- amorphous oxide of Ga and Zn in the atomic ratio 1:2, O atom (bonded to 1 Ga and 2 Zn; 2.71 Å from the defect) at an O vacancy holding one H (charge +1; as H on metal; the missing O was bonded to 1 Ga and 3 Zn; nearest metals Ga at 1.7 Å, Zn at 2.2 Å, Zn at 2.3 Å, Zn at 2.6 Å and Zn at 3.4 Å): LAK on r2SCAN geometries (remark: such values missed their lab check; a learned potential made the glass) quadrupole coupling C_Q of ¹⁷O 3.89 MHz
- amorphous In-Ga-Zn-O (In:Ga:Zn = 1:3:6), O atom (bonded to 1 Ga and 2 Zn; 3.54 Å from the defect) at an O vacancy holding one H (charge -1; as H on metal; the missing O was bonded to 2 Ga and 2 Zn; nearest metals Zn at 1.8 Å, Zn at 2.2 Å, Ga at 2.7 Å, Ga at 3.1 Å and Ga at 3.4 Å): r²SCAN (remark: such values missed their lab check; a learned potential made the glass; it may ionize in a larger cell; metals trap two of the electrons, and in HSE06 such forms are almost never as stable as charge +1; the sign means little, as η is near 1) quadrupole coupling C_Q of ¹⁷O 4.25 MHz, field-gradient asymmetry η 0.90
- amorphous In-Ga-Zn-O (In:Ga:Zn = 1:2:1), O atom (bonded to 2 In and 1 Zn at 1.91 to 2.09 Å), quenched structure 5, no defects: HSE06 on r2SCAN geometries (remark: such values missed their lab check; a learned potential made the glass) quadrupole coupling C_Q of ¹⁷O 4.89 MHz
- amorphous oxide of In and Zn in the atomic ratio 2:1, O atom (bonded to 4 In at 2.14 to 2.34 Å), quenched structure 5, no defects: r²SCAN (remark: such values missed their lab check; a learned potential made the glass) quadrupole coupling C_Q of ¹⁷O 2.51 MHz, field-gradient asymmetry η 0.18
- amorphous Ga-Zn oxide (Ga:Zn = 2:1), O atom (bonded to 2 Ga and 1 Zn; 2.77 Å from the defect) at an O vacancy holding two H (charge 0; as two H on metals; the missing O was bonded to 2 Ga and 1 Zn; nearest metals Ga at 2.0 Å, Zn at 2.0 Å, Ga at 2.3 Å, Ga at 3.2 Å and Ga at 3.2 Å): r²SCAN (remark: such values missed their lab check; a learned potential made the glass) quadrupole coupling C_Q of ¹⁷O 5.83 MHz, field-gradient asymmetry η 0.74
- amorphous In-Ga-Zn-O (In:Ga:Zn = 4:1:1), O atom (bonded to 4 In at 2.05 to 2.51 Å), quenched structure 7, no defects: r²SCAN (remark: such values missed their lab check; a learned potential made the glass) quadrupole coupling C_Q of ¹⁷O 2.65 MHz, field-gradient asymmetry η 0.80
- amorphous In-Ga-Zn-O (In:Ga:Zn = 10:1:1), O atom (bonded to 3 In and 1 Zn; 3.25 Å from the defect) at an O vacancy holding one H (charge +1; as H on metal; the missing O was bonded to 3 In and 1 Zn; nearest metals In at 2.2 Å, In at 2.3 Å, Zn at 2.7 Å, In at 2.7 Å and Zn at 3.6 Å): HSE06 on r2SCAN geometries (remark: such values missed their lab check; a learned potential made the glass) quadrupole coupling C_Q of ¹⁷O 3.23 MHz
- amorphous oxide of In and Ga in the atomic ratio 2:1, O atom (bonded to 2 In and 1 Ga at 1.95 to 2.13 Å), quenched structure 6, no defects: r²SCAN (remark: such values missed their lab check; a learned potential made the glass) quadrupole coupling C_Q of ¹⁷O 5.90 MHz, field-gradient asymmetry η 0.20
- amorphous oxide of Ga and Zn in the atomic ratio 1:5, O atom (bonded to 1 Ga and 3 Zn; 2.72 Å from the defect) at an O vacancy (charge 0; the missing O was bonded to 2 Ga and 1 Zn; nearest metals Ga at 1.6 Å, Ga at 1.8 Å, Zn at 2.5 Å, Zn at 3.0 Å and Zn at 3.4 Å): HSE06 on r2SCAN geometries (remark: such values missed their lab check; a learned potential made the glass) quadrupole coupling C_Q of ¹⁷O -0.63 MHz
- amorphous In-Ga oxide (In:Ga = 1:1), O atom (bonded to 4 In; 3.56 Å from the defect) at an O vacancy holding one H (charge -1; as H on metal; the missing O was bonded to 4 In; nearest metals In at 2.0 Å, In at 2.1 Å, In at 2.3 Å, In at 2.4 Å and In at 3.8 Å): HSE06 on r2SCAN geometries (remark: such values missed their lab check; a learned potential made the glass; it may ionize in a larger cell; metals trap two of the electrons, and in HSE06 such forms are almost never as stable as charge +1) quadrupole coupling C_Q of ¹⁷O 2.21 MHz
- amorphous oxide of In and Ga in the atomic ratio 3:1, O atom (bonded to 2 In and 2 Ga; 3.99 Å from the defect) at interstitial H (charge -1; as a hydroxyl; nearest metals In at 2.4 Å, Ga at 2.6 Å, In at 2.6 Å, In at 2.7 Å and In at 2.8 Å): HSE06 on r2SCAN geometries (remark: such values missed their lab check; a learned potential made the glass; it may ionize in a larger cell; metals trap two of the electrons, and in HSE06 such forms are almost never as stable as charge +1) quadrupole coupling C_Q of ¹⁷O -2.88 MHz
- amorphous In-Ga-Zn-O (In:Ga:Zn = 1:4:1), O atom (bonded to 3 Ga; 2.94 Å from the defect) at an O vacancy holding two H (charge 0; as two H on metals; the missing O was bonded to 2 Ga and 1 Zn; nearest metals Ga at 1.8 Å, Ga at 2.4 Å, Zn at 2.6 Å, Ga at 3.0 Å and Ga at 3.6 Å): LAK on r2SCAN geometries (remark: such values missed their lab check; a learned potential made the glass; includes a lasting rearrangement of the glass) quadrupole coupling C_Q of ¹⁷O 4.36 MHz
- amorphous In-Ga-Zn-O (In:Ga:Zn = 2:1:2), O atom (bonded to 2 In and 1 Zn; 3.94 Å from the defect) at interstitial H (charge -1; as H on metal; nearest metals Zn at 1.7 Å, Ga at 2.0 Å, Zn at 2.0 Å, Ga at 3.1 Å and Zn at 3.2 Å): HSE06 on r2SCAN geometries (remark: such values missed their lab check; a learned potential made the glass; usually not the lowest form at this charge) quadrupole coupling C_Q of ¹⁷O 5.75 MHz
- amorphous Ga-Zn oxide (Ga:Zn = 1:1), O atom (bonded to 2 Ga and 1 Zn; 3.36 Å from the defect) at an O vacancy (charge 0; the missing O was bonded to 4 Zn; nearest metals Zn at 1.8 Å, Zn at 1.8 Å, Zn at 1.9 Å, Zn at 3.0 Å and Ga at 3.3 Å): HSE06 on r2SCAN geometries (remark: such values missed their lab check; a learned potential made the glass) quadrupole coupling C_Q of ¹⁷O 4.83 MHz
- amorphous oxide of In and Zn in the atomic ratio 1:3, O atom (neighbours Zn at 1.95 Å (which has 4 O), Zn at 1.97 Å (4 O), Zn at 2.14 Å (4 O), In at 2.19 Å (5 O); 2.58 Å from the defect) at interstitial H (charge -1; as H on metal; nearest metals Zn at 1.7 Å, Zn at 1.8 Å, Zn at 2.4 Å, Zn at 3.0 Å and Zn at 3.3 Å): HSE06 on r2SCAN geometries (remark: such values missed their lab check; a learned potential made the glass; it may ionize in a larger cell; usually not the lowest form at this charge) quadrupole coupling C_Q of ¹⁷O 2.57 MHz, field-gradient asymmetry η 0.32
- amorphous In-Ga-Zn-O (In:Ga:Zn = 3:2:1), O atom (bonded to 2 In and 1 Ga at 1.82 to 2.19 Å), quenched structure 7, no defects: HSE06 on r2SCAN geometries (remark: such values missed their lab check; a learned potential made the glass) quadrupole coupling C_Q of ¹⁷O 3.78 MHz
- amorphous In-Ga oxide (In:Ga = 1:5), O atom (bonded to 3 Ga; 3.34 Å from the defect) at an O vacancy with one H 2.9 Å away (charge -1; as H on metal; the missing O was bonded to 4 Ga; the metals nearest to the vacant site are Ga at 1.4 Å, Ga at 1.5 Å, Ga at 2.4 Å, Ga at 3.5 Å and Ga at 3.8 Å): LAK on r2SCAN geometries (remark: such values missed their lab check; a learned potential made the glass; metals trap two of the electrons, and in HSE06 such forms are almost never as stable as charge +1) quadrupole coupling C_Q of ¹⁷O 6.36 MHz
- amorphous In-Ga-Zn-O (In:Ga:Zn = 2:3:1), O atom (bonded to 3 In and 1 Zn; 2.78 Å from the defect) at an O vacancy (charge +2; the missing O was bonded to 2 In, 1 Ga and 1 Zn; nearest metals In at 2.3 Å, In at 2.6 Å, Zn at 2.7 Å, Ga at 2.7 Å and In at 3.4 Å): HSE06 on r2SCAN geometries (remark: such values missed their lab check; a learned potential made the glass) quadrupole coupling C_Q of ¹⁷O -4.78 MHz
- amorphous oxide of In and Zn in the atomic ratio 5:1, O atom (bonded to 3 In at 2.06 to 2.12 Å), quenched structure 7, no defects: r²SCAN (remark: such values missed their lab check; a learned potential made the glass) quadrupole coupling C_Q of ¹⁷O 5.31 MHz, field-gradient asymmetry η 0.32
- amorphous In-Ga-Zn-O (In:Ga:Zn = 3:1:1), O atom (bonded to 2 In and 1 Ga; 2.75 Å from the defect) at an O vacancy with one H 3.6 Å away (charge -1; as H on metal; the missing O was bonded to 3 In; the metals nearest to the vacant site are Ga at 1.7 Å, In at 1.7 Å, In at 2.3 Å, In at 3.1 Å and In at 3.1 Å): HSE06 on r2SCAN geometries (remark: such values missed their lab check; a learned potential made the glass; it may ionize in a larger cell; metals trap two of the electrons, and in HSE06 such forms are almost never as stable as charge +1) quadrupole coupling C_Q of ¹⁷O 5.29 MHz
- amorphous In-Ga-Zn-O (In:Ga:Zn = 2:1:3), O atom (neighbours Zn at 1.90 Å (which has 4 O), Ga at 1.92 Å (4 O), Zn at 1.96 Å (4 O), In at 2.27 Å (6 O); 2.8 Å from the defect) at an O vacancy (charge +2; the missing O was bonded to 2 In and 1 Zn; nearest metals Zn at 2.4 Å, Zn at 2.6 Å, In at 2.7 Å, In at 3.0 Å and In at 3.1 Å): r²SCAN (remark: such values missed their lab check; a learned potential made the glass) quadrupole coupling C_Q of ¹⁷O -2.00 MHz, field-gradient asymmetry η 0.81
- amorphous oxide of In and Zn in the atomic ratio 1:2, O atom (bonded to 3 In and 1 Zn; 2.64 Å from the defect) at interstitial H (charge -1; as H on metal; nearest metals Zn at 1.6 Å, In at 1.8 Å, Zn at 2.4 Å, Zn at 2.9 Å and Zn at 3.1 Å): r²SCAN (remark: such values missed their lab check; a learned potential made the glass; usually not the lowest form at this charge) quadrupole coupling C_Q of ¹⁷O 1.87 MHz, field-gradient asymmetry η 0.63
- amorphous-phase Ga₂O₃, O atom (bonded to 4 Ga; to 3 Ga without the defect; 3.33 Å from the defect) at interstitial H (charge -1; as a hydroxyl; nearest metals Ga at 2.4 Å, Ga at 2.4 Å, Ga at 2.6 Å, Ga at 2.6 Å and Ga at 2.6 Å): HSE06 on r2SCAN geometries (remark: such values missed their lab check; a learned potential made the glass; metals trap two of the electrons; includes a lasting rearrangement of the glass; the sign means little, as η is near 1) quadrupole coupling C_Q of ¹⁷O -2.28 MHz
- amorphous-phase InGaZnO₄, O atom (bonded to 1 In, 1 Ga and 2 Zn; 3.46 Å from the defect) at an O vacancy holding one H (charge -1; as H on metal; the missing O was bonded to 2 In and 1 Zn; nearest metals In at 1.8 Å, In at 1.9 Å, Zn at 2.2 Å, Ga at 2.8 Å and Ga at 3.0 Å): LAK on r2SCAN geometries (remark: such values missed their lab check; a learned potential made the glass; the structure isn't a minimum in HSE06; it may ionize in a larger cell; metals trap two of the electrons, and in HSE06 such forms are almost never as stable as charge +1) quadrupole coupling C_Q of ¹⁷O 2.40 MHz
- amorphous oxide of In and Zn in the atomic ratio 1:1, O atom (bonded to 3 In; to 3 In and 1 Zn without the defect; 2.84 Å from the defect) at an O vacancy (charge +2; the missing O was bonded to 2 In and 2 Zn; nearest metals In at 2.1 Å, In at 2.2 Å, Zn at 2.4 Å, Zn at 2.7 Å and Zn at 3.3 Å): r²SCAN (remark: such values missed their lab check; a learned potential made the glass; the sign means little, as η is near 1) quadrupole coupling C_Q of ¹⁷O 2.38 MHz, field-gradient asymmetry η 0.93
- amorphous In-Ga-Zn-O (In:Ga:Zn = 3:1:2), O atom (bonded to 1 Ga and 2 Zn; 2.82 Å from the defect) at an O vacancy with one H 2.8 Å away (charge -1; as H on metal; the missing O was bonded to 2 In, 1 Ga and 1 Zn; the metals nearest to the vacant site are In at 1.5 Å, In at 2.1 Å, Zn at 2.2 Å, Ga at 2.2 Å and Ga at 3.4 Å): HSE06 on r2SCAN geometries (remark: such values missed their lab check; a learned potential made the glass; metals trap two of the electrons, and in HSE06 such forms are almost never as stable as charge +1) quadrupole coupling C_Q of ¹⁷O 5.12 MHz
- amorphous In-Ga-Zn-O (In:Ga:Zn = 1:1:2), O atom (bonded to 4 Zn; 3.15 Å from the defect) at interstitial H (charge +1; as a hydroxyl; nearest metals Ga at 2.4 Å, Zn at 2.5 Å, Ga at 2.7 Å, Zn at 2.8 Å and In at 2.9 Å): r²SCAN (remark: such values missed their lab check; a learned potential made the glass) quadrupole coupling C_Q of ¹⁷O -2.10 MHz, field-gradient asymmetry η 0.64
- amorphous Ga-Zn oxide (Ga:Zn = 5:1), O atom (bonded to 3 Ga at 1.82 to 2.07 Å), defect-free, quenched sample 4: r²SCAN (remark: such values missed their lab check; a learned potential made the glass) quadrupole coupling C_Q of ¹⁷O 5.75 MHz, field-gradient asymmetry η 0.17